Simulation summary

r²SCAN run on NaCaIrH6 (F-43m) finished: calculated density = 4.70 g/cm³, ΔE vs. competing phases = -59 meV/atom, atomization energy per atom = 3.35 eV per atom
r2SCANh run on Ag₈Hf₄NbO₄(PO₄)₇ (P1, triclinic) finished: volume per atom = 15 A^3/atom
the study of adsorption in HSE06+D4 (starting from r2SCAN+rVV10's structures) run on K₄GeSe₄ (100) surface (P-43n, cubic) finished: energy of adsorption of CO from the D4-corrected HSE06 hybrid functional = -0.85 eV
HSE06 run on PbNiIO₆ (P312, trigonal) (remark: the magnetic order is undecided) finished: largest local moment = 0.91 Bohr magnetons, saturation magnetisation μ_0M_s = 0.10 T, energy by which FM order is favored over the best competing order = 0.0 meV per magnetic atom
r²SCAN run on CaTm₂S₄ (calcium thulium sulfide) (Pnma, orthorhombic) finished: shear modulus = 37 GPa, elastic modulus = 95 GPa
HSE06 run on Y₃SbO₇ (Cmcm, orthorhombic) finished: min[E_CB2(k) − E_CB1(k)] for k near the CBM (HSE06, up to 5 eV) = 1.52 eV
r²SCAN run on Cu₂ZnSiSe₂S₂ (C2, monoclinic) finished: shear modulus = 35 GPa, elastic modulus = 91 GPa
r²SCAN run on β-PrZnPO (remark: 4f levels left out) finished: computed minimum direct band gap = 1.49 eV